## non-crystalline In-Zn oxide of metal composition In:Zn = 5:1, In atom (bonded to 5 O; 2.00 Å from the defect) at an O vacancy (charge 0; the missing O was bonded to 3 In; nearest metals In at 1.6 Å, In at 1.7 Å, In at 2.0 Å and In at 3.8 Å)
r2SCAN results
remark: such values missed their lab check, which had only other elements; a learned potential made the glass
quadrupole coupling C_Q of ¹¹⁵In: -113 MHz
field-gradient asymmetry η: 0.70

## In2O3 in the amorphous phase, In atom (bonded to 5 O; 3.55 Å from the defect) at interstitial H (charge -1; as H on metal; nearest metals In at 1.9 Å, In at 2.8 Å, In at 2.8 Å, In at 3.1 Å and In at 3.5 Å)
r2SCAN results
remark: such values missed their lab check, which had only other elements; a learned potential made the glass; usually not the lowest form at this charge
quadrupole coupling C_Q of ¹¹⁵In: 206 MHz
field-gradient asymmetry η: 0.26

## amorphous In-Zn oxide (In:Zn = 1:1), In atom (bonded to 5 O at 2.03 to 2.36 Å), defect-free, quenched sample 5
HSE06 on r2SCAN geometries results
remark: such values missed their lab check, which had only other elements; a learned potential made the glass
quadrupole coupling C_Q of ¹¹⁵In: -352 MHz

## non-crystalline In-Ga oxide of metal composition In:Ga = 2:1, In atom (bonded to 5 O at 2.07 to 2.32 Å), quenched sample no. 5, free of defects
HSE06 on r2SCAN geometries results
remark: such values missed their lab check, which had only other elements; a learned potential made the glass
quadrupole coupling C_Q of ¹¹⁵In: 150 MHz

## non-crystalline In-Ga oxide of metal composition In:Ga = 3:1, In atom (bonded to 6 O at 2.18 to 2.39 Å), quenched sample no. 5, free of defects
HSE06 on r2SCAN geometries results
remark: such values missed their lab check, which had only other elements; a learned potential made the glass
quadrupole coupling C_Q of ¹¹⁵In: 188 MHz

## amorphous In-Ga-Zn oxide (In:Ga:Zn = 1:4:1), In atom (bonded to 6 O at 2.12 to 2.30 Å), defect-free, quenched sample 8
HSE06 on r2SCAN geometries results
remark: such values missed their lab check, which had only other elements; a learned potential made the glass
quadrupole coupling C_Q of ¹¹⁵In: -211 MHz

## non-crystalline In-Zn oxide of metal composition In:Zn = 2:1, In atom (bonded to 5 O; to 6 O without the defect; 2.49 Å from the defect) at an O vacancy with one H 3.3 Å away (charge -1; as H on metal; the missing O was bonded to 3 In and 1 Zn; the metals nearest to the vacant site are In at 1.8 Å, In at 1.9 Å, In at 2.0 Å, In at 3.4 Å and In at 3.5 Å)
LAK on r2SCAN geometries results
remark: such values missed their lab check, which had only other elements; a learned potential made the glass; metals trap two of the electrons, and in HSE06 such forms are almost never as stable as charge +1
quadrupole coupling C_Q of ¹¹⁵In: 185 MHz

## low-density amorphous InGaZnO4 (5.53 g/cm³), In atom (bonded to 6 O; 3.68 Å from the defect) at an O vacancy holding two H (charge 0; as two H on metals; the missing O was bonded to 3 In and 1 Ga; nearest metals Ga at 1.9 Å, In at 2.3 Å, In at 2.4 Å, In at 2.8 Å and Zn at 3.3 Å)
HSE06 on r2SCAN geometries results
remark: such values missed their lab check, which had only other elements; a learned potential made the glass; includes a lasting rearrangement of the glass
quadrupole coupling C_Q of ¹¹⁵In: -214 MHz

## amorphous 2:3:1 indium-gallium-zinc oxide, In atom (bonded to 5 O at 2.05 to 2.36 Å), quenched sample no. 4, free of defects
r2SCAN results
remark: such values missed their lab check, which had only other elements; a learned potential made the glass
quadrupole coupling C_Q of ¹¹⁵In: 250 MHz
field-gradient asymmetry η: 0.69

## amorphous In-Ga-Zn oxide (In:Ga:Zn = 10:1:1), In atom (bonded to 5 O at 2.04 to 2.15 Å), defect-free, quenched sample 5
r2SCAN results
remark: such values missed their lab check, which had only other elements; a learned potential made the glass
quadrupole coupling C_Q of ¹¹⁵In: 167 MHz
field-gradient asymmetry η: 0.25

## non-crystalline In-Zn oxide of metal composition In:Zn = 1:5, In atom (bonded to 6 O; 3.60 Å from the defect) at an O vacancy holding one H (charge +1; as H on metal; the missing O was bonded to 4 Zn; nearest metals Zn at 1.9 Å, Zn at 2.0 Å, Zn at 2.0 Å, Zn at 2.6 Å and In at 3.0 Å)
HSE06 on r2SCAN geometries results
remark: such values missed their lab check, which had only other elements; a learned potential made the glass
quadrupole coupling C_Q of ¹¹⁵In: -106 MHz

## amorphous 5:1:3 indium-gallium-zinc oxide, In atom (bonded to 6 O; 3.01 Å from the defect) at an O vacancy with one H 2.5 Å away (charge -1; as H on metal; the missing O was bonded to 3 In and 1 Zn; the metals nearest to the vacant site are In at 1.6 Å, In at 1.8 Å, Zn at 2.7 Å, In at 2.7 Å and In at 3.3 Å)
HSE06 on r2SCAN geometries results
remark: such values missed their lab check, which had only other elements; a learned potential made the glass; metals trap two of the electrons, and in HSE06 such forms are almost never as stable as charge +1
quadrupole coupling C_Q of ¹¹⁵In: -257 MHz

## amorphous 1:3:2 indium-gallium-zinc oxide, In atom (bonded to 4 O; to 5 O without the defect; 2.63 Å from the defect) at interstitial H (charge -1; as a hydroxyl; nearest metals Ga at 2.4 Å, Zn at 2.5 Å, In at 2.6 Å, Zn at 2.8 Å and Zn at 2.8 Å)
LAK on r2SCAN geometries results
remark: such values missed their lab check, which had only other elements; a learned potential made the glass; metals trap two of the electrons, and in HSE06 such forms are almost never as stable as charge +1
quadrupole coupling C_Q of ¹¹⁵In: -257 MHz

## amorphous In-Ga-Zn oxide (In:Ga:Zn = 1:1:2), In atom (bonded to 5 O; 3.58 Å from the defect) at interstitial H (charge -1; as H on metal; nearest metals Zn at 1.6 Å, Ga at 1.7 Å, Ga at 3.5 Å, In at 3.5 Å and In at 3.6 Å)
HSE06 on r2SCAN geometries results
remark: such values missed their lab check, which had only other elements; a learned potential made the glass; usually not the lowest form at this charge
quadrupole coupling C_Q of ¹¹⁵In: 212 MHz

## amorphous In-Ga oxide (In:Ga = 1:1), In atom (bonded to 6 O; 3.64 Å from the defect) at an O vacancy with one H 3.4 Å away (charge -1; as H on metal; the missing O was bonded to 3 In and 1 Ga; the metals nearest to the vacant site are In at 1.5 Å, In at 2.0 Å, Ga at 2.2 Å, In at 3.3 Å and Ga at 3.6 Å)
LAK on r2SCAN geometries results
remark: such values missed their lab check, which had only other elements; a learned potential made the glass; metals trap two of the electrons, and in HSE06 such forms are almost never as stable as charge +1
quadrupole coupling C_Q of ¹¹⁵In: -70 MHz

## amorphous 2:1:1 indium-gallium-zinc oxide, In atom (neighbours O at 2.13, 2.19, 2.20, 2.23 and 2.25 Å; H at 1.79 Å; nearest metal In at 2.93 Å; 1.79 Å from the defect) at an O vacancy holding two H (charge 0; as two H on metals; the missing O was bonded to 1 In, 2 Ga and 1 Zn; nearest metals Ga at 1.7 Å, Zn at 1.8 Å, In at 2.2 Å, Ga at 3.1 Å and In at 3.7 Å)
LAK on r2SCAN geometries results
remark: such values missed their lab check, which had only other elements; a learned potential made the glass
quadrupole coupling C_Q of ¹¹⁵In: 211 MHz
field-gradient asymmetry η: 0.57